| Crystal | Symmetry | experimental value | Method | Remark | Calculated E_gap [eV] |
|---|---|---|---|---|---|
| As1 Ga4 P2 Sb1 | Cm | - | SCAN | doubtful: the gap is so narrow that the bands may be crossed or inverted | 0.1 |
| cotunnite (PbCl2) | Pnma | band gap 4.86 eV (orthorhombic, 5 K, from n=1 and n=2 excitons, assumed hydrogenic, exciton series) | GLLB-SC | - | 6.2 |